Computed values

CeMg5As4 (P-3m1) (U: 5, valence: 3) was studied in r²SCAN+U, with Ce³⁺ and U = 5 eV, where its position of the highest filled 4f level by r2SCAN+U equals -4.0 eV and its position of the lowest empty 4f level by r2SCAN+U equals 1.9 eV. Within r²SCAN+U, with Ce³⁺ and U = 5 eV, CeCu3Mn4O12 (Im-3) (U: 5, valence: 3) is found to have a position of the highest filled 4f level by r2SCAN+U of -0.8 eV and a position of the lowest empty 4f level by r2SCAN+U of 5.1 eV. Na2GdCl5 (Pnma) (U: 5, valence: 3) was studied in r²SCAN+U, with Gd³⁺ and U = 5 eV, where its position of the highest filled 4f level by r2SCAN+U equals -6.0 eV and its position of the lowest empty 4f level by r2SCAN+U equals 6.0 eV. EuOI (P4/nmm) (U: 5, valence: 3) was studied in r²SCAN+U, with Eu³⁺ and U = 5 eV, where its position of the highest filled 4f level by r2SCAN+U equals -5.0 eV and its position of the lowest empty 4f level by r2SCAN+U equals 0.8 eV.